DFT results

With GGA-PBE, we obtain for magnesite (MgCO3) [R-3c] (+3% biaxial strain in the (11-20) plane) a (11-20) out-of-plane strain of -1.469 %. With SevenNet-0 (machine-learned potential), we obtain for WMo [Cmme, orthorhombic] (ε_biax = +1.6% in the (001) plane, all other strains zero) (remark: without LO-TO splitting) a highest Γ-point phonon frequency of 145 1/cm.